## ScIn2N3 (10-10) surface (P-3m1, no. 164), 5.6 Å thick
MACE-MPA-0 (machine-learned potential) results
specific surface energy: 1.7 J m⁻²

## orthorhombic perovskite ScAlO3, As atom occupying a Sc lattice site (As(Sc)), site fraction 1/8
DSH results
calculated largest E_g near the Fermi energy: 6.615 eV
calculated HOMO-LUMO energy gap ΔE_HL: 6.615 eV

## Mg2SeI2 (P-3m1, no. 164), 2D sheet, layer count 2
HSE06+D3 results
electron affinity (EA): 3.3 eV

## Ge2N2S (Cmc21)
SevenNet-0 (machine-learned potential) results
ΔE_f: -0.1 eV atom⁻¹

## ordered Ta0.5Nb0.5W0.5Mo0.5 (Cmm2, no. 35), Zr atom occupying a Ta lattice site (Zr(Ta)), site fraction 1/9
DFT (PBEsol) results
remark: doubtful
DOS near E_F (about ±0.4 eV): 0.726 states/eV per atom

## Rh7Co2 (P-31m, no. 162), neutral missing Rh atom (v(Rh)) (next to 2 Co and 10 Rh), Rh-rich environment, 27 atoms per supercell
r2SCAN meta-GGA results
remark: not the ground state
ΔE_f: 1.9 eV

## VSn2Se6 (P-31m), sheet, 1 layer
PBEsol+DMFT results
long-time d-shell moment in the paramagnet (maximum over sites): 0.581 μ_B
largest equal-time local magnetic moment of any d shell: 1.878 μ_B
effective mass enhancement: 1.361

## Au3CuIn2Sn6 (P-3m1, no. 164)
PET-MAD-S 1.6 (machine-learned potential) results
C44: 11.09 GPa
isotropic Poisson ratio (VRH): 0.402
polycrystalline longitudinal elastic wave velocity v_l: 2.907 km s⁻¹
polycrystalline shear wave velocity: 1.176 km s⁻¹
elastic Debye temperature θ_D: 137.2 K

## Ba2CoN2 (010) surface (C2/m, no. 12), 5.6 Å thick
r2SCAN meta-GGA results
remark: doubtful
specific surface energy: 0.4 J m⁻²

## Hf3SnSe8 (P2/m, no. 10), 2D sheet, layer count 2
r2SCAN+D3(BJ) results
calculated minimum direct band gap: 0.575 eV

## ordered MoSSe0.5Te0.5 (Cm, no. 8), 2D sheet, 1 layer thick
DFT-LDA results
remark: doubtful
harmonic average of the effective mass of holes over crystal directions: 1.212 m_0

## SnI2O6F2, Cl atom occupying an O lattice site (Cl(O)) (site 1 of 3) in a sheet, site fraction 1/18
HISS results
remark: doubtful
VBM depth below vacuum: 7.3 eV

## SrPbTe2 (P-31m, no. 162)
M08-HX results
calculated E_g: 3.6 eV

## KGaPo2 (101) surface (I4/mcm, no. 140), 8.2 Å thick
MS1 results
VBM depth below vacuum: 4.5 eV

## CuAgO2 (I4122, no. 98)
r2SCAN meta-GGA results
DOS near E_F (about ±0.4 eV): 0.503 states/eV per atom
Voigt–Reuss–Hill shear modulus: 15.49 GPa
polycrystalline Young's modulus (Hill): 44.83 GPa
mixing enthalpy with respect to P42/mmc AgO and P42/mmc CuO: -1.271 meV per atom
isotropic Poisson ratio (VRH): 0.447

## MgNi2In4 (10-11) surface (R-3m, no. 166), 3.7 Å thick
HSE12s results
remark: doubtful: it includes the strain energy of another functional's geometry
specific surface energy: 0.8 J m⁻²

## Nb4Au (C2/m), (001) surface, 10.8 Å film
DFT (PBEsol) results
work function φ: 3.8 eV

## Ni2Ge (P63/mmc, no. 194), Pd atom occupying a Ni lattice site (Pd(Ni)) (11-fold site), site fraction 1/24
HSE06 hybrid DFT results
DOS near E_F (about ±0.4 eV): 0.396 states/eV per atom

## Sr3MnN3 (P63/m), (0001) surface, 7.8 Å film
HSE06 hybrid DFT results
magnetic moment per atom: 0.1 μB per atom

## Ca5Ir3O12 (P-62m)
vdW-DF2 results
DOS near E_F (about ±0.4 eV): 0.556 states/eV per atom

## Zr2V3Cr (R-3m), Ta substituting for Zr, 1 in 8
HSE06 hybrid DFT results
DOS near E_F (about ±0.4 eV): 0.774 states/eV per atom

## TaMo3S4Se4, 2D sheet
r2SCAN+SOC results
DOS near E_F (about ±0.4 eV): 0.292 states/eV per atom

## Sr2Zn3InAl4 (C222, no. 21)
HSE06 hybrid DFT results
DOS near E_F (about ±0.4 eV): 0.281 states/eV per atom

## CaHOF (100) surface (Pmn21, no. 31), 7.0 Å thick
HLE16 results
electron affinity (EA): 1.6 eV